First-principles data

Within DFT-PBEsol, rutile TiO2 with 4 Zr for Ti in 8 formula units (one quasi-random cell, stress-free, space group P1, the ideal rutile cell's axes a ≤ b) (remark: not checked against measurements; undoped rutile TiO2 comes out much too soft; includes local shifts around the defects) is found to have a mean polar displacement of Ti along a of 0.018 Å, a mean polar displacement of Ti along b of 0.067 Å and a mean polar displacement of Ti along c of 0.032 Å.

(Al, Li) co-doped rutile TiO2 (2 Ti-site Al and 2 interstitial Li in 8 f.u.) (most stable configuration found, cell and ions fully relaxed, C2 symmetry, ideal rutile axes (a ≤ b)) was studied in DFT (LDA) (remark: not checked against measurements; undoped rutile TiO2 comes out much too soft; includes local shifts around the defects), where its mean polar displacement of Ti along a equals 0.000 Å, its mean polar displacement of Ti along b equals 0.000 Å, its mean polar displacement of Ti along c equals 0.027 Å and its ionic polarization from formal charges equals 2.3 μC/cm².

rutile TiO2 with 1 Ce for Ti in 8 formula units (stress-free, space group P1, the ideal rutile cell's axes a ≤ b) was studied in DFT (LDA) (remark: not checked against measurements; functionals disagree on how polar it is; undoped rutile TiO2 comes out much too soft; includes local shifts around the defects), where its mean polar displacement of Ti along a equals 0.005 Å, its mean polar displacement of Ti along b equals 0.014 Å and its mean polar displacement of Ti along c equals 0.005 Å.

Within r2SCAN+rVV10, TiO2 in the rutile structure with Mg on 1 of the Ti sites and 1 O site left vacant in 8 formula units ((110) layer lattice-matched by strain to RuO2, lowest in energy of the arrangements tried, space group P1, parent rutile cell axes with a ≤ b) (remark: not checked against measurements; for one orientation of the dopants; undoped rutile TiO2 comes out much too soft; includes local shifts around the defects) is found to have a mean polar displacement of Ti along a of 0.003 Å, a mean polar displacement of Ti along b of 0.003 Å and a mean polar displacement of Ti along c of 0.130 Å.